MgSn5O6 (Pmm2), 2D slab, 2 monolayers | r2SCAN+rVV10 | calculated band gap: 1.11 eV
Ca2Cd2SbAsI2 (Fmm2) | PBE0@PBE | calculated band gap: 2.37 eV